Computed values

HfZrO4 (Pc), Al on Hf's site next to Al on Hf's site, polar orthorhombic phase, Hf and Zr in alternate (001) planes, charge -1, spin 1/2, about C1 symmetry, nucleus: O with 1 Al at 1.86 Å and 1 Zr at 2.22 Å, with the most spin
functional: hybrid DFT (HSE06)
remark: this charge is never the stable one
Np↑ − Np↓ in the atom's PAW sphere: 0.607 electrons

tetragonal germania, defect pair of a substitutional As impurity at the Ge site and an O vacancy, charge 0, spin 1/2, about Cs symmetry, nucleus: O with 3 Ge at 1.85 to 1.94 Å, 1.94 Å from the atom with the most spin
functional: hybrid DFT (HSE06)
remark: this charge is never the stable one
Np↑ − Np↓ in the atom's PAW sphere: 0.050 electrons

hafnia (Pca2_1), defect pair of a substitutional Si impurity at the Hf site and a substitutional Ti impurity at the Hf site, charge -3, spin 3/2, about C1 symmetry, nucleus: O with 3 Hf at 2.08 to 2.14 Å, 5.76 Å from the atom with the most spin
functional: hybrid DFT (HSE06)
remark: a state with opposed spins is lower; the ground state is unsure; the electron may be partly the host's own
Np↑ − Np↓ in the atom's PAW sphere: 0.019 electrons

beta-gallium(III) oxide (C2/m), defect pair of a substitutional Fe impurity at the Ga site and a substitutional Mg impurity at the Ga site, charge -1, spin 5/2, on the Ga site with 6 O at a mean 2.00 Å and the Ga site with 6 O at a mean 2.00 Å, about C1 symmetry, nucleus: O with 3 Ga at 1.85 to 2.09 Å and 1 Fe at 2.07 Å, 2.07 Å from the atom with the most spin
functional: hybrid DFT (HSE06)
Np↑ − Np↓ in the atom's PAW sphere: 0.064 electrons

h-BN (P63/mmc), Al on B's site next to Be on B's site, at the measured lattice, charge 0, spin 1/2, about C1 symmetry, nucleus: N with 2 B at 1.41 Å and 1 Be at 1.55 Å, 2.55 Å from the atom with the most spin
functional: hybrid DFT (HSE06)
Np↑ − Np↓ in the atom's PAW sphere: 0.044 electrons

beta-silicon nitride, substitutional Pd impurity at the Si site, charge -1, spin 3/2, about Cs symmetry, nucleus: N with 2 Si at 1.68 Å and 1 Pd at 2.03 Å, 2.03 Å from the atom with the most spin
functional: hybrid DFT (HSE06)
remark: the ground state is unsure
Np↑ − Np↓ in the atom's PAW sphere: 0.165 electrons

monoclinic zirconium dioxide (P2_1/c), defect pair of a substitutional C impurity at the O site and a substitutional Nb impurity at the Zr site, charge 0, spin 1/2, on the O site with 4 Zr at a mean 2.21 Å, about C1 symmetry, nucleus: O with 3 Zr at 2.14 to 2.27 Å and 1 Nb at 2.33 Å, 2.63 Å from the atom with the most spin
functional: hybrid DFT (HSE06)
remark: this charge is never the stable one
Np↑ − Np↓ in the atom's PAW sphere: 0.022 electrons

alpha-aluminum oxide, defect pair of a substitutional Ga impurity at the Al site and a substitutional Zn impurity at the Al site, charge +1, spin 1, about C1 symmetry, nucleus: O with 3 Al at 1.87 to 1.96 Å and 1 Zn at 1.92 Å, 2.76 Å from the atom with the most spin
functional: hybrid DFT (HSE06)
remark: HSE06, which gave the structure, may spread the hole too far
Np↑ − Np↓ in the atom's PAW sphere: 0.148 electrons

alpha-quartz silica, defect pair of a substitutional S impurity at the O site and an interstitial Na atom, charge 0, spin 1/2, about C1 symmetry, nucleus: O with 2 Si at 1.59 to 1.73 Å and 1 Na at 2.48 Å, 1.73 Å from the atom with the most spin
functional: hybrid DFT (HSE06)
Np↑ − Np↓ in the atom's PAW sphere: 0.080 electrons

rutile SnO2 (P42/mnm), Hg on Sn's site, charge 0, spin 1, about D2h symmetry, nucleus: O with 2 Sn at 2.04 to 2.05 Å and 1 Hg at 2.17 Å, 2.17 Å from the atom with the most spin, mean of 4 alike
functional: hybrid DFT (HSE06)
Np↑ − Np↓ in the atom's PAW sphere: 0.215 electrons

w-aluminum nitride, substitutional Mn impurity at the Al site, charge 0, spin 2, about C3v symmetry, nucleus: N with 3 Al at 1.86 to 1.89 Å and 1 Mn at 1.99 Å, 1.99 Å from the atom with the most spin, mean of 3 alike
functional: hybrid DFT (HSE06)
Np↑ − Np↓ in the atom's PAW sphere: 0.022 electrons

cubic Y2O3 (Ia-3), Ge on Y's site next to interstitial H, charge -1, spin 1/2, on the Y site with 6 O at a mean 2.28 Å, about C1 symmetry, nucleus: O with 1 Ge at 1.93 Å and 3 Y at 2.24 to 2.41 Å, 1.93 Å from the atom with the most spin
functional: hybrid DFT (HSE06)
remark: this charge is never the stable one
Np↑ − Np↓ in the atom's PAW sphere: 0.032 electrons

wurtzite gallium nitride (P6_3mc), defect pair of a substitutional Mn impurity at the Ga site and a Ga vacancy, charge 0, spin 5/2, about Cs symmetry, nucleus: N with 3 Ga at 1.92 to 1.93 Å, 3.86 Å from the atom with the most spin, mean of 2 alike
functional: hybrid DFT (HSE06)
remark: may be spin-contaminated
Np↑ − Np↓ in the atom's PAW sphere: 0.533 electrons

cubic indium(III) oxide, defect pair of a substitutional Ga impurity at the In site and a substitutional Mg impurity at the In site, charge 0, spin 1/2, on the In site with 6 O at a mean 2.18 Å and the In site with 6 O at a mean 2.19 Å, about C1 symmetry, nucleus: O with 1 Mg at 2.09 Å and 3 In at 2.18 to 2.29 Å, 2.58 Å from the atom with the most spin
functional: hybrid DFT (HSE06)
remark: a lower, rearranged state exists
Np↑ − Np↓ in the atom's PAW sphere: 0.128 electrons

MgO (Fm-3m), Li on Mg's site, charge 0, spin 1/2, about C4v symmetry, nucleus: O with 5 Mg at 2.14 to 2.21 Å and 1 Li at 2.30 Å, with the most spin
functional: hybrid DFT (HSE06)
remark: HSE06, which gave the structure, may spread the hole too far
Np↑ − Np↓ in the atom's PAW sphere: 0.536 electrons

wurtzite ZnO (P63mc), Cu on Zn's site next to Ga on Zn's site, charge +1, spin 1/2, about C1 symmetry, nucleus: O with 1 Cu at 1.92 Å and 3 Zn at 1.95 to 2.00 Å, 1.92 Å from the atom with the most spin
functional: hybrid DFT (HSE06)
Np↑ − Np↓ in the atom's PAW sphere: 0.043 electrons